Computed values

| Formula | Symmetry | Method | Density [g/cm³] | Energy above competing phases [meV/atom] |
|---|---|---|---|---|
| orthorhombic CuF$_2$MnO$_4$Te | Pna2$_1$, #33 | r2SCAN+U | 5.36 | 56 |